DFT results

Formula	Symmetry	Case	measured	Method	Remark	Result
Cd2MnVO6	No. 63	-	-	r²SCAN	-	max. atomic spin moment m_s 1.760 μB
Ca3CrGaO6	No. 167	-	-	PBE+U	-	max. atomic spin moment m_s 2.950 μB
Rb4K2Mn2O5	No. 136	-	-	PBE+U	-	max. atomic spin moment m_s 4.400 μB
manganite (HMnO2)	-	-	-	PBE	-	max. atomic spin moment m_s 3.800 μB
Eu5Co2C6	No. 166	-	-	PBE+U	-	max. atomic spin moment m_s 6.880 μB
Ca3PtVO6	R-3c	-	-	PBE+U	-	max. atomic spin moment m_s 2.620 μB
CoNiO2	P2/m	-	-	r²SCAN	-	max. atomic spin moment m_s 2.587 μB
MnIn2TiO6	No. 187	-1% uniaxial strain along [11-20]	-	revPBE	-	max. atomic spin moment m_s 3.496 μB
RbMnB3F12	No. 8	-	-	PBE+U	-	max. atomic spin moment m_s 4.700 μB
LiVF3	No. 148	+1% biaxial strain in the (0001) plane, other dimensions held	-	PBEsol	-	max. atomic spin moment m_s 2.334 μB; total energy per atom referenced to zero strain 0.159 meV/atom; average of the two in-plane principal stresses (tension taken as positive) 1.191 GPa
TlMnGeO4	Pnma	-	-	r²SCAN	-	max. atomic spin moment m_s 4.520 μB
RbPCrO4	No. 33	-	-	PBE+U	-	max. atomic spin moment m_s 3.730 μB
LaV3O9	No. 11	-	-	PBE+U	-	max. atomic spin moment m_s 0.000 μB
Li2CoFeF7	Imma	-	-	PBE+U	-	max. atomic spin moment m_s 4.420 μB
tricobalt tetroxide	No. 227	-	ordered moment = 3.4 μB (spinel, for Co, neutron diffraction)	revPBE	not the ground state	max. atomic spin moment m_s 2.265 μB
MnNiF4	No. 65	on the lattice of FeNiF4	-	LDA+U	-	max. atomic spin moment m_s 4.665 μB
La2MnVO6	No. 148	-	-	PBE	-	max. atomic spin moment m_s 4.057 μB
MnZnSe2	No. 8	-	-	PBEsol+U	-	max. atomic spin moment m_s 4.463 μB
CaMn2Si4O12	No. 5	-	-	PBEsol	doubtful: differences from other cells or methods may come from unequal k-meshes, smearings or other settings	max. atomic spin moment m_s 3.163 μB
MgCr2S4	Fd-3m	-	-	HSE06	-	max. atomic spin moment m_s 3.069 μB
BaMn2B2O6	No. 140	-	-	PBE+U	-	max. atomic spin moment m_s 4.600 μB
Mn2SiMoO7	No. 8	-	-	RPBE	-	max. atomic spin moment m_s 4.233 μB
Sr2HfRuO6	No. 123	-	-	PBEsol	not the ground state; doubtful	max. atomic spin moment m_s 0.651 μB
Rb3FeF6	No. 225	-	-	PBE+U	-	max. atomic spin moment m_s 4.420 μB
Hf2MoVO8	Cmm2	-	-	PBEsol	-	max. atomic spin moment m_s 1.489 μB
Sn2FeNbO6	No. 123	-	-	HSE06	-	max. atomic spin moment m_s 4.240 μB
MnGe4Se2Te3	I4mm	+2% uniaxial strain along [001]	-	PBE	-	max. atomic spin moment m_s 4.246 μB; uniaxial stress (tension positive) 1.133 GPa
CoCl2	-	sheet, +2% uniaxial strain in its plane, at right angles to a shortest lattice vector	-	r²SCAN	-	max. atomic spin moment m_s 2.634 μB
FeZnTe2	P-4m2	-	-	r²SCAN	-	max. atomic spin moment m_s 3.137 μB
Mo4Mn2InO17	No. 164	-	-	PBE+U	-	max. atomic spin moment m_s 3.280 μB
H4FeNiO4	No. 10	-	-	HSE06	-	max. atomic spin moment m_s 3.524 μB
EuAuSiGe2	No. 65	-	-	PBE+U	-	max. atomic spin moment m_s 6.720 μB